Computed values

At the r²SCAN + spin-orbit coupling level, ThH2Se (Pmmn) shows a valence spin splitting of 0.00 meV, a valence spin splitting coefficient α of 0.00 eV Å, a conduction spin splitting of 0.00 meV and a conduction spin splitting coefficient α of 0.00 eV Å.